Relaxed structures from a DFT study of Ru(EtCp) adsorbed on Al/Ru-terminated RuAl(110)

They can include metastable forms and reference structures, such as a clean host or a free molecule. Learned potentials proposed many of the starting structures, and made any amorphous part.

A slab (Al32C7H9Ru33), relaxed in rev-vdW-DF2 with the first 32 atoms held:
81
Lattice="10.3674 0 0 -3.4558 9.7744 0 0 0 25" pbc="T T F"
Ru 0.864 1.222 6
Al 3.456 1.222 6
Ru 6.048 1.222 6
Al 8.639 1.222 6
Al 0 3.665 6
Ru 2.592 3.665 6
Al 5.184 3.665 6
Ru 7.776 3.665 6
Ru -0.864 6.109 6
Al 1.728 6.109 6
Ru 4.32 6.109 6
Al 6.912 6.109 6
Al -1.728 8.553 6
Ru 0.864 8.553 6
Al 3.456 8.553 6
Ru 6.048 8.553 6
Al 0 0 8.116
Ru 2.592 0 8.116
Al 5.184 0 8.116
Ru 7.776 0 8.116
Ru -0.864 2.444 8.116
Al 1.728 2.444 8.116
Ru 4.32 2.444 8.116
Al 6.912 2.444 8.116
Al -1.728 4.887 8.116
Ru 0.864 4.887 8.116
Al 3.456 4.887 8.116
Ru 6.048 4.887 8.116
Ru -2.592 7.331 8.116
Al 0 7.331 8.116
Ru 2.592 7.331 8.116
Al 5.184 7.331 8.116
Al 0.037 3.718 10.146
Al 3.424 8.503 10.146
Al 3.45 1.216 10.211
Ru 6.062 1.207 10.248
Al 8.635 1.221 10.195
Ru 2.609 3.66 10.206
Al 5.199 3.665 10.216
Ru 7.797 3.651 10.247
Ru -0.871 6.128 10.201
Al 1.729 6.106 10.232
Ru 4.328 6.096 10.21
Al 6.907 6.104 10.223
Al -1.735 8.565 10.204
Ru 0.851 8.551 10.204
Ru 0.839 1.233 10.257
Ru 6.035 8.57 10.257
Al 5.132 0.007 12.336
Al 1.759 2.433 12.349
Ru -0.813 2.534 12.273
Ru 4.292 2.459 12.297
Ru 0.838 4.86 12.317
Al 3.417 4.91 12.349
Ru 6.013 4.894 12.343
Al 8.612 4.939 12.319
Al 0.036 7.308 12.35
Al 5.211 7.3 12.346
Ru -2.56 7.355 12.3
Ru 2.611 7.362 12.314
Ru -0.867 9.748 12.311
Ru 4.259 9.695 12.277
Al 6.858 2.473 12.379
Al -3.441 9.77 12.442
Ru 8.544 1.298 14.059
H 6.578 4.463 14.488
H 5.378 2.37 15.24
C 6.241 4.33 15.548
H 5.271 4.834 15.653
C 7.472 0.624 15.948
C 7.399 2.059 15.868
C 8.746 2.558 15.945
C 6.122 2.852 15.901
H 9.042 3.603 15.905
H 3.164 9.724 15.917
C 8.84 0.246 16.028
C 9.633 1.447 16.024
H 0.351 1.495 16.065
H 5.769 9.004 16.076
H 6.976 4.858 16.174
H 5.713 2.765 16.926

A slab (Al32C7H9Ru33), relaxed in rev-vdW-DF2 with the first 32 atoms held:
81
Lattice="10.3674 0 0 -3.4558 9.7744 0 0 0 25" pbc="T T F"
Ru 0.864 1.222 6
Al 3.456 1.222 6
Ru 6.048 1.222 6
Al 8.639 1.222 6
Al 0 3.665 6
Ru 2.592 3.665 6
Al 5.184 3.665 6
Ru 7.776 3.665 6
Ru -0.864 6.109 6
Al 1.728 6.109 6
Ru 4.32 6.109 6
Al 6.912 6.109 6
Al -1.728 8.553 6
Ru 0.864 8.553 6
Al 3.456 8.553 6
Ru 6.048 8.553 6
Al 0 0 8.116
Ru 2.592 0 8.116
Al 5.184 0 8.116
Ru 7.776 0 8.116
Ru -0.864 2.444 8.116
Al 1.728 2.444 8.116
Ru 4.32 2.444 8.116
Al 6.912 2.444 8.116
Al -1.728 4.887 8.116
Ru 0.864 4.887 8.116
Al 3.456 4.887 8.116
Ru 6.048 4.887 8.116
Ru -2.592 7.331 8.116
Al 0 7.331 8.116
Ru 2.592 7.331 8.116
Al 5.184 7.331 8.116
Al 8.601 1.169 10.145
Al 1.76 6.16 10.146
Ru 0.843 1.238 10.249
Al 3.44 1.224 10.215
Ru 6.03 1.227 10.206
Al 0.003 3.667 10.194
Ru 2.576 3.681 10.248
Al 5.188 3.671 10.211
Ru 4.333 6.11 10.204
Al 6.919 6.098 10.204
Ru 6.055 8.535 10.202
Al -1.724 8.558 10.223
Ru 0.855 8.566 10.21
Al 3.454 8.556 10.232
Ru 7.8 3.654 10.257
Ru -0.851 6.093 10.258
Ru 7.8 0.028 12.316
Ru 4.343 2.428 12.298
Ru 9.448 2.353 12.271
Al 6.875 2.455 12.349
Al 3.504 4.881 12.337
Ru 6.046 4.915 12.31
Ru 0.922 4.968 12.276
Ru 2.571 7.301 12.314
Ru 7.743 7.312 12.301
Al -0.028 7.366 12.347
Al -3.429 9.725 12.323
Ru -0.831 9.773 12.341
Al 1.765 9.753 12.35
Al 1.775 2.42 12.384
Al 8.618 4.897 12.441
Al 5.147 7.355 12.35
Ru 0.068 3.603 14.056
H 2.073 0.476 14.543
H 3.227 2.591 15.296
C 2.383 0.622 15.607
H 3.356 0.13 15.736
H -0.429 1.318 15.925
C 1.195 2.882 15.892
H 1.946 5.002 15.923
C 2.479 2.105 15.95
C -0.148 2.368 15.956
H 8.233 3.407 16.032
C -1.049 3.467 16.006
C 1.102 4.317 15.952
C -0.272 4.679 16.005
H -0.669 5.69 16.033
H 1.641 0.093 16.225
H 2.873 2.206 16.98

A slab (Al32C7H9Ru33), relaxed in rev-vdW-DF2 with the first 32 atoms held:
81
Lattice="10.3674 0 0 -3.4558 9.7744 0 0 0 25" pbc="T T F"
Ru 0.864 1.222 6
Al 3.456 1.222 6
Ru 6.048 1.222 6
Al 8.639 1.222 6
Al 0 3.665 6
Ru 2.592 3.665 6
Al 5.184 3.665 6
Ru 7.776 3.665 6
Ru -0.864 6.109 6
Al 1.728 6.109 6
Ru 4.32 6.109 6
Al 6.912 6.109 6
Al -1.728 8.553 6
Ru 0.864 8.553 6
Al 3.456 8.553 6
Ru 6.048 8.553 6
Al 0 0 8.116
Ru 2.592 0 8.116
Al 5.184 0 8.116
Ru 7.776 0 8.116
Ru -0.864 2.444 8.116
Al 1.728 2.444 8.116
Ru 4.32 2.444 8.116
Al 6.912 2.444 8.116
Al -1.728 4.887 8.116
Ru 0.864 4.887 8.116
Al 3.456 4.887 8.116
Ru 6.048 4.887 8.116
Ru -2.592 7.331 8.116
Al 0 7.331 8.116
Ru 2.592 7.331 8.116
Al 5.184 7.331 8.116
Al 8.603 1.166 10.145
Al 1.764 6.155 10.146
Al 3.443 1.224 10.205
Ru 6.028 1.222 10.2
Ru 7.801 3.65 10.249
Al 0.003 3.671 10.194
Al 5.189 3.672 10.222
Ru -0.847 6.1 10.249
Ru 4.336 6.106 10.211
Al 6.919 6.092 10.216
Ru 6.06 8.535 10.206
Al -1.723 8.559 10.211
Ru 0.862 8.565 10.204
Al 3.46 8.552 10.232
Ru 0.845 1.241 10.257
Ru 2.574 3.672 10.259
Ru 2.619 0.006 12.31
Ru 7.795 0.029 12.317
Ru 4.317 2.407 12.3
Al 6.859 2.448 12.316
Ru 9.438 2.366 12.266
Al 3.5 4.871 12.348
Ru 6.041 4.915 12.343
Ru 0.92 4.973 12.278
Ru 2.571 7.301 12.314
Ru 7.753 7.346 12.297
Al -0.022 7.375 12.338
Al -3.433 9.745 12.345
Al 1.763 9.747 12.35
Al 1.75 2.425 12.44
Al 8.607 4.923 12.391
Al 5.151 7.355 12.353
Ru -0.044 3.693 14.058
H 6.799 4.722 14.553
H 7.287 2.418 15.482
C 6.684 4.494 15.642
H 5.624 4.267 15.817
H 9.811 1.419 15.938
C 9.047 3.525 15.949
H -1.051 5.767 15.94
C -0.343 2.485 15.958
H 1.907 2.546 15.958
C 0.961 3.082 15.959
C 0.798 4.504 15.997
C -0.6 4.778 15.954
H 1.596 5.241 15.995
C 7.564 3.32 16.056
H 6.933 5.419 16.184
H 7.345 3.078 17.114

A slab (Al32C7H9Ru33), relaxed in rev-vdW-DF2 with the first 32 atoms held:
81
Lattice="10.3674 0 0 -3.4558 9.7744 0 0 0 25" pbc="T T F"
Ru 0.864 1.222 6
Al 3.456 1.222 6
Ru 6.048 1.222 6
Al 8.639 1.222 6
Al 0 3.665 6
Ru 2.592 3.665 6
Al 5.184 3.665 6
Ru 7.776 3.665 6
Ru -0.864 6.109 6
Al 1.728 6.109 6
Ru 4.32 6.109 6
Al 6.912 6.109 6
Al -1.728 8.553 6
Ru 0.864 8.553 6
Al 3.456 8.553 6
Ru 6.048 8.553 6
Al 0 0 8.116
Ru 2.592 0 8.116
Al 5.184 0 8.116
Ru 7.776 0 8.116
Ru -0.864 2.444 8.116
Al 1.728 2.444 8.116
Ru 4.32 2.444 8.116
Al 6.912 2.444 8.116
Al -1.728 4.887 8.116
Ru 0.864 4.887 8.116
Al 3.456 4.887 8.116
Ru 6.048 4.887 8.116
Ru -2.592 7.331 8.116
Al 0 7.331 8.116
Ru 2.592 7.331 8.116
Al 5.184 7.331 8.116
Al -0.034 3.618 10.146
Al 3.496 8.609 10.141
Ru 0.867 1.211 10.207
Al 3.453 1.219 10.212
Ru 6.04 1.237 10.204
Al 8.636 1.218 10.24
Al 5.175 3.674 10.205
Ru 7.763 3.665 10.206
Al 1.723 6.101 10.188
Al 6.91 6.106 10.212
Al -1.717 8.549 10.206
Ru 6.064 8.55 10.206
Ru 2.576 3.68 10.258
Ru -0.846 6.1 10.259
Ru 4.294 6.119 10.257
Ru 0.883 8.53 10.255
Ru 2.648 7.409 12.247
Ru 2.558 0.001 12.308
Al 5.146 0.042 12.325
Al 1.756 2.407 12.349
Ru 4.349 2.446 12.303
Ru -0.84 2.48 12.316
Ru 0.807 4.81 12.276
Ru 6.056 4.855 12.307
Al 8.592 4.903 12.349
Al 5.235 7.311 12.336
Ru -2.601 7.36 12.302
Ru 4.29 9.731 12.332
Al 10.329 0.027 12.354
Al 6.948 2.416 12.351
Al 3.493 4.858 12.437
Al -0.041 7.362 12.44
Ru 1.733 6.133 14.051
H 3.837 9.14 14.702
H 1.429 9.392 15.451
C 3.576 9.363 15.76
H 7.105 0.676 15.899
H 4.019 6.498 15.943
C 0.674 6.734 15.931
H -0.287 7.245 15.917
H 2.761 4.109 15.95
H 0.088 4.562 15.971
C 2.272 5.08 15.958
C 0.869 5.317 15.981
C 2.941 6.356 15.957
C 1.959 7.388 15.965
C 2.17 8.87 16.084
H 4.34 8.886 16.393
H 1.921 9.155 17.124

A slab (Al32C7H9Ru33), relaxed in rev-vdW-DF2 with the first 32 atoms held:
81
Lattice="10.3674 0 0 -3.4558 9.7744 0 0 0 25" pbc="T T F"
Ru 0.864 1.222 6
Al 3.456 1.222 6
Ru 6.048 1.222 6
Al 8.639 1.222 6
Al 0 3.665 6
Ru 2.592 3.665 6
Al 5.184 3.665 6
Ru 7.776 3.665 6
Ru -0.864 6.109 6
Al 1.728 6.109 6
Ru 4.32 6.109 6
Al 6.912 6.109 6
Al -1.728 8.553 6
Ru 0.864 8.553 6
Al 3.456 8.553 6
Ru 6.048 8.553 6
Al 0 0 8.116
Ru 2.592 0 8.116
Al 5.184 0 8.116
Ru 7.776 0 8.116
Ru -0.864 2.444 8.116
Al 1.728 2.444 8.116
Ru 4.32 2.444 8.116
Al 6.912 2.444 8.116
Al -1.728 4.887 8.116
Ru 0.864 4.887 8.116
Al 3.456 4.887 8.116
Ru 6.048 4.887 8.116
Ru -2.592 7.331 8.116
Al 0 7.331 8.116
Ru 2.592 7.331 8.116
Al 5.184 7.331 8.116
Al 0.035 3.714 10.146
Al 3.416 8.497 10.142
Al 3.457 1.224 10.212
Al 8.643 1.229 10.189
Ru 2.604 3.665 10.206
Al 5.193 3.657 10.205
Ru -0.868 6.121 10.207
Al 1.73 6.112 10.239
Ru 4.327 6.094 10.204
Al 6.914 6.112 10.212
Al -1.739 8.557 10.206
Ru 0.848 8.555 10.207
Ru 0.844 1.231 10.259
Ru 6.071 1.211 10.257
Ru 7.792 3.651 10.258
Ru 6.029 8.575 10.255
Al 5.131 0.019 12.339
Ru -0.807 2.523 12.275
Ru 4.308 2.475 12.306
Ru 0.839 4.852 12.315
Ru 6.016 4.889 12.303
Al 8.61 4.927 12.348
Ru -2.561 7.334 12.309
Al 5.219 7.292 12.326
Ru 2.619 7.372 12.328
Ru -0.858 9.746 12.304
Ru 4.262 9.696 12.251
Al 1.773 2.429 12.35
Al 6.869 2.476 12.433
Al 3.418 4.915 12.351
Al 0.037 7.305 12.354
Al -3.421 9.748 12.442
Ru 8.614 1.22 14.051
H 3.196 7.901 14.789
H 5.654 7.795 15.444
C 3.521 7.675 15.827
H 6.324 0.69 15.904
C 7.386 0.924 15.938
C 7.945 2.251 15.925
H 7.377 3.178 15.891
H 3.533 6.581 15.938
H 0.312 0.312 15.978
C 9.678 0.74 15.964
C 9.364 2.135 15.985
H -0.29 2.954 15.978
C 4.996 9.755 15.98
C 4.901 8.262 16.104
H 2.757 8.078 16.509
H 5.206 7.994 17.134
